Calculated properties

| formula | space group | method | enthalpy of formation [eV atom⁻¹] |
|---|---|---|---|
| SnZrMg₄O₈ | #10 | r2SCAN+D3(BJ) | -2.87 |
| La2OS2 | P4/nmm | rVV10 | -2.78 |
| W3Te4S2 | P1 | optPBE-vdW | -0.32 |
| HgCu₂GeS₂Te₂ | #5 | optPBE-vdW | -0.21 |
| ordered PbGe₀.₅Si₀.₅ | #156 | PBEsol | 0.35 |
| SmKTe₂ | #166 | r²SCAN | -1.57 |
| ordered TiSi₀.₇₅Ge₀.₂₅ | #8 | PBEsol | -0.80 |
| TiAgAl6 | P4/mmm | PBEsol | -0.14 |
| Al3B2As4Sb | R3m | PET-MAD-S 1.6 (machine-learned potential) | -0.07 |
| AlGaB₂P₄ | #38 | OFR2 | -0.28 |
| Al₂In₂SeTe₃ | #156 | r2SCAN+rVV10 | -0.48 |
| NbMo5Pt2 | P-4m2 | r²SCAN | -0.17 |